compound, space group, functional, result, expt.
SrSnHf2O6, R3, evGW0@r2SCAN, calculated band gap 4.68 eV, -
Ti2NbHfSi4, Pmmm, DFT-LDA, volume 14.9 Å³ per atom, -
CaZrIrAl, F-43m, DFT (PBEsol), bulk modulus 128 GPa, -
cubic perovskite lanthanum gallate, -, DFT (r2SCAN), lattice constant a 3.883 Å; density 7.281 g/cm³; mean distance to the nearest neighbour 2.102 Å, "LaGaO3 (perovskite, Pnma): density = 7.208 g/cm³ (from unit-cell volume)"